First-principles data

compound	system	theory	shortest C-Ru distance (adsorbate C, surface Ru) [Å]	shortest H-Ru distance (adsorbate H, surface Ru) [Å]	shortest O-Ru distance (adsorbate O, surface Ru) [Å]	max. C-H bond length (adsorbate) [Å]	intra-adsorbate C–O bond length [Å]	intra-adsorbate O–H bond length [Å]
CH₂OH adsorbed on CO-precovered Ru(0001) with 9.8 CO per nm²	surface cell area 1.02 nm²	rev-vdW-DF2	2.15	2.00	2.26	1.14	1.45	0.98